First-principles data

With ωB97M-V/SMD//B3LYP-D4, we obtain for the first transition state in the aqueous cleavage of the Si-N bond of Si(OSiH3)2(OH)-NHSiH3 (a cluster model of silicon oxynitride) by H3PO4 (3 further explicit waters, etchant at 1 mol/L, associative path; at this point: Si-O forms) a Wiberg bond index of the Si–N bond to the leaving group of 0.53, an IAO atomic charge at the Si centre of 1.88 e, an intrinsic atomic orbital (IAO) charge of the departing nitrogen of -0.95 e and a Si-O Wiberg bond order (forming bond) of 0.16.
With PBEsol ΔSCF on r2SCAN+rVV10 geometries, we obtain for a surface Hf atom (bonded to 6 O, and to Cl of the adsorbate; 2.0 Å below the adsorbate-free surface's top heavy atom; one of 3 alike) beside the adsorbed product of the step O-H* + MoOCl4 → O-MoOCl3* + HCl on hydroxylated monoclinic HfO2(-111), with 2.3 terminal OH and 2.3 bridging OH per nm² (coverage 0.76 per nm²) (remark: its lab check passed, but had no case like this; the product may have lower forms; less sure for a transition metal in a compound) a binding energy offset of the hafnium 4f7/2 photoemission peak from the substrate's own peak of 0.20 eV.
Calculations on substitutional B on the Zn site in wurtzite ZnO (space group P6_3mc) ([defect] = 1×10²⁰ cm⁻³, q = +1, ignoring scattering from mobile carriers) with r2SCAN + T-matrix and Boltzmann transport (remark: this method missed its lab check on dopants that give free carriers; the defect's scattering is probably a little low) yield a mean phonon-defect scattering rate τ⁻¹ at a frequency of 1.5 THz of 2.9 ns⁻¹, a mean phonon-defect scattering rate τ⁻¹ at a frequency of 2 THz of 7.2 ns⁻¹, a mean phonon-defect scattering rate τ⁻¹ at a frequency of 3 THz of 41 ns⁻¹ and a mean phonon-defect scattering rate τ⁻¹ at a frequency of 4 THz of 60 ns⁻¹.
Calculations on a SrMoO3/t-BaTiO3 (P4mm)/SrMoO3 (001) junction with MoO2-terminated electrodes at zero bias (short circuit) (17 cation layers, BaO-terminated, cubic perovskite SrMoO3 strained to match the film, abrupt interfaces, single domain) with spin-polarized r2SCAN+rVV10 on geometries relaxed without spin (remark: the same calculation in HSE06 missed its lab check; carriers spilled into the film in r2SCAN+rVV10, so barriers and fields reflect a pinned band edge, not the interface) yield an electron Schottky barrier height with polarization pointing away from the interface of 0.14 eV, an n-type SBH (polarization into the interface) of -0.29 eV, a hole Schottky barrier height with polarization pointing away from the interface of 2.07 eV and a φ_Bp at the interface where P points from the film into the electrode of 2.50 eV.
With RPBE on r2SCAN geometries, we obtain for an extra Rh atom in amorphous Ta39Al14N47 (relaxed from the largest voids, mean over sites) (remark: the same calculation in r2SCAN missed its lab check; a learned potential made the glass; a lower path may be missing; single hops understate the barrier to diffusion) a minimum migration energy for one hop of 1.21 eV and an insertion energy at the transition state of the easiest hop, with respect to bulk Rh of 1.93 eV.
With DFT (r2SCAN), we obtain for the coincidence interface of Rh(111) with bcc Ta(110) (6:5 coincidence cell, rotation angle 19.5°, Ta strained by -0.4% and -2.4%) (remark: an idealized interface) a nearest-neighbour Rh–Ta distance across the interface of 2.46 Å.
Calculations on the bond scission of adsorbed SiI2OH that gives SiI2* and OH* on Si-terminated WSi2(112) with the tetragonal crystal structure with harmonic transition-state theory on r2SCAN+rVV10//rev-vdW-DF2 (remark: the same calculation in rev-vdW-DF2 missed its lab check on barriers; a pose with a barely broken bond is lower; no saddle, as the path falls straight to the products) yield a log10(k_rev/s⁻¹) at 300 °C, per site at unit coverages of 9.2.
With rev-vdW-DF2 on r2SCAN+rVV10 geometries, we obtain for the reaction Ta-N + H2O → Ta-OH + H-N of one molecule with one Ta-N bond in vitreous Ta3N5 (for one representative 1.91 Å Ta–N bond, attacked Ta coordinated by 4 N, leaving N by 3 Ta, at 109° and 133° to the breaking bond) (remark: the same calculation in r2SCAN+rVV10 missed its lab check on reaction energies; a learned potential made the glass; other bonds change too; the search is unsure in glasses with a metal; the molecule splits at another bond first; the attacked bond doesn't fully break) an overall reaction energy from the free gas molecule and guest-free glass to the product (negative if downhill) of -1.31 eV.